When strontium iridium oxide (Sr$_3$Ir$_2$O$_9$) (R$\bar{3}$c, #167) is calculated with HSE06, the net moment is 0.00 μB/atom.

When the Tc-Al compound TcAl$_2$ (Immm, #71) is calculated with r2SCAN, the net moment is 0.24 μB/atom.

We ran HSE06 on CdBeSi$_2$As$_4$ (I$\bar{4}$2m, #121) and found that its net moment is 0.00 μB/atom.

We ran r2SCAN on the Tm-Ru-Zn compound Tm$_3$RuZn$_2$ (P$\bar{3}$m1, #164) (remark: 4f moments left out) and found that its net moment is 0.00 μB/atom.

We ran r2SCAN on USbSe$_4$ (C2/m, #12) and found that its net moment is 0.00 μB/atom.

When potassium silver niobium selenide (KAg$_2$NbSe$_4$) (Ama2, #40) is calculated with r2SCAN+rVV10, the net moment is 0.00 μB/atom.

We ran r2SCAN on the Ti-Ir-Al compound TiIr$_3$Al$_2$ (P4/mmm, #123) and found that its net moment is 0.00 μB/atom.

When Hf15PdC8N8 (P1) is calculated with r2SCAN, the net moment is 0.00 μB/atom.

When rubidium mercury selenide (Rb$_4$HgSe$_3$) (Cc, #9) is calculated with r2SCAN+rVV10, the net moment is 0.00 μB/atom.

We ran r2SCAN on yttrium rhodium silicide (Y$_4$Rh$_9$Si$_5$) (R$\bar{3}$m, #166) and found that its net moment is 0.00 μB/atom.

We ran r2SCAN on the Ta-Os compound Ta$_3$Os$_2$ (Cmm2, #35) and found that its net moment is 0.00 μB/atom.

When Bi$_4$Te$_3$Se$_3$ (Cm, #8) is calculated with optB86b-vdW, the net moment is 0.00 μB/atom.

We ran HSEsol on potassium bismuth oxide (KBiO$_2$) (C2/c, #15) and found that its net moment is 0.00 μB/atom.

We ran PBEsol on hafnium titanium nitride (HfTi$_4$N$_4$) (I4/m, #87) and found that its net moment is 0.00 μB/atom.

When Ge$_3$Te$_4$ (R$\bar{3}$m, #166) is calculated with r2SCAN+rVV10, the net moment is 0.00 μB/atom.

When Sc3Ir2In3 (P-62m) is calculated with r2SCAN, the net moment is 0.00 μB/atom.

When Ta3Ru5B2 (P4/mbm) is calculated with r2SCAN+rVV10, the net moment is 0.00 μB/atom.

When scandium iridium oxide (Sc$_3$IrO) (Cmcm, #63) is calculated with r2SCAN+rVV10, the net moment is 0.00 μB/atom.

We ran r2SCAN+rVV10 on Cu2GaS3 (Cc) and found that its net moment is 0.00 μB/atom.

We ran r2SCAN on cesium lead oxide (Cs$_2$PbO$_3$) (Cmcm, #63) and found that its net moment is 0.00 μB/atom.

When 1T-titanium disulphide (P$\bar{3}$m1, #164) is calculated with r2SCAN+rVV10, the net moment is 0.00 μB/atom.

We ran HSE06 on Ca3Ga2O6 (P21/c) and found that its net moment is 0.00 μB/atom.

We ran r2SCAN+rVV10 on sodium indium aluminum telluride (NaInAl$_2$Te$_4$) (I422, #97) and found that its net moment is 0.00 μB/atom.

When lead indium iodide (Pb$_2$InI$_5$) (I4/mcm, #140) is calculated with rev-vdW-DF2, the net moment is 0.00 μB/atom.

When Ca$_{12}$PbTi$_{11}$B$_{24}$O$_{72}$ (P$\bar{1}$, #2) is calculated with r2SCAN, the net moment is 0.00 μB/atom.

We ran r2SCAN on thorium ruthenium antimonide (Th$_4$Ru$_7$Sb$_6$) (Im$\bar{3}$m, #229) and found that its net moment is 0.00 μB/atom.

When monoclinic Ge₃TcS₈F₄₈ (No. 12) is calculated with r2SCAN+rVV10 (remark: the magnetic order is undecided), the net moment is 0.05 μB/atom.

When CsAsBr$_4$ (P2$_1$/c, #14) is calculated with r2SCAN+rVV10, the net moment is 0.00 μB/atom.

We ran r2SCAN on lead gallium oxide (PbGa$_2$O$_5$) (Cmcm, #63) and found that its net moment is 0.00 μB/atom.

When yttrium gallium selenide (Y$_5$GaSe$_5$) (C2/m, #12) is calculated with r2SCAN, the net moment is 0.00 μB/atom.

We ran r2SCAN on magnesium tantalum nitride (Mg$_2$TaN$_3$) (Cmc2$_1$, #36) and found that its net moment is 0.00 μB/atom.

When HfPd (Cmcm) is calculated with r2SCAN, the net moment is 0.00 μB/atom.